Calculations on Sr3V2Se7 (space group I4/mmm) with PET-OMat-S (machine-learned potential) yield a wavenumber of the lowest-lying optical phonon at the Brillouin zone centre (negative if imaginary) of -82.27 cm-1.

With PET-OMAD-S (machine-learned potential), we obtain for Cs2SrCdSb2 (space group P-4m2) a wavenumber of the lowest-lying optical phonon at the Brillouin zone centre (negative if imaginary) of 43.11 cm-1.

With PET-OMAD-S+D3(BJ) (machine-learned potential), we obtain for CF4 (space group C2/c) (at 2 GPa) a wavenumber of the lowest-lying optical phonon at the Brillouin zone centre (negative if imaginary) of 51.60 cm-1.

With HSE06, we obtain for Sc2BiS (space group R-3m) a wavenumber of the lowest-lying optical phonon at the Brillouin zone centre (negative if imaginary) of 139.5 cm-1.

With PET-OMAD-S (machine-learned potential), we obtain for HgInGa4Se8 (space group P-42m) a wavenumber of the lowest-lying optical phonon at the Brillouin zone centre (negative if imaginary) of 39.80 cm-1.

Calculations on Bi2SbS4 (space group Imma) with GGA-PBEsol yield a wavenumber of the lowest-lying optical phonon at the Brillouin zone centre (negative if imaginary) of -102.4 cm-1.

With SevenNet-0 (machine-learned potential), we obtain for MnNi2Al4 (space group R-3m) a wavenumber of the lowest-lying optical phonon at the Brillouin zone centre (negative if imaginary) of 109.7 cm-1.

Calculations on Nb8Tl (space group I4/mmm) with PET-OMAD-S (machine-learned potential) yield a wavenumber of the lowest-lying optical phonon at the Brillouin zone centre (negative if imaginary) of 64.03 cm-1.

With GGA-PBEsol, we obtain for AlB2-type HfB2 (space group P6/mmm) a wavenumber of the lowest-lying optical phonon at the Brillouin zone centre (negative if imaginary) of 451.3 cm-1.

Calculations on SrV10O15 (space group Cmce) (uniaxial [010] strain of +3%) with GGA-PBEsol yield a wavenumber of the lowest-lying optical phonon at the Brillouin zone centre (negative if imaginary) of -90.21 cm-1.

With SevenNet-0 (machine-learned potential), we obtain for ErPdO2 (space group R-3m) a wavenumber of the lowest-lying optical phonon at the Brillouin zone centre (negative if imaginary) of 91.46 cm-1.

With MACE-MPA-0 (machine-learned potential), we obtain for ordered SnPbS0.5Se1.5 (space group P3m1) a wavenumber of the lowest-lying optical phonon at the Brillouin zone centre (negative if imaginary) of 23.79 cm-1.